Computed values

Compound & Symmetry & Case & Method & Result \\
\hline
Zn3Ag3AsP2 & P-6 & - & PET-OMAD-S (machine-learned potential) & lowest optical phonon at the zone centre (negative if imaginary) -107.0 cm⁻¹ \\
ordered Hg$_{0.5}$Zn$_{0.5}$S & P3m1 & - & PBEsol & lowest optical phonon at the zone centre (negative if imaginary) 38.54 cm⁻¹ \\
Al$_2$NiCo & P4/mmm & external pressure of 6 GPa & EAM (force field) & lowest optical phonon at the zone centre (negative if imaginary) 183.8 cm⁻¹ \\
AlInO$_3$ & P6$_3$/mmc & external pressure of 4.5 GPa & PBEsol & lowest optical phonon at the zone centre (negative if imaginary) 92.51 cm⁻¹; mean electronic relative permittivity 3.900; long-wavelength refractive index (mean over directions) 1.975 \\
HfZr3O8 & P-42m & -3% biaxial strain in the (110) plane & PBEsol & lowest optical phonon at the zone centre (negative if imaginary) -104.0 cm⁻¹; mean electronic relative permittivity 5.545; long-wavelength refractive index (mean over directions) 2.355 \\
ordered Cd$_{0.5}$Zn$_{0.5}$S$_{0.5}$Se$_{0.5}$ & R3m & under biaxial strain of -1% in the (0001) plane & PBEsol & lowest optical phonon at the zone centre (negative if imaginary) 44.60 cm⁻¹ \\
nickel disilicide & Fm$\bar{3}$m & - & optB88-vdW & lowest optical phonon at the zone centre (negative if imaginary) 298.2 cm⁻¹ \\
molybdenum diselenide & - & atomically thin sheet & revPBE & lowest optical phonon at the zone centre (negative if imaginary) 160.4 cm⁻¹ \\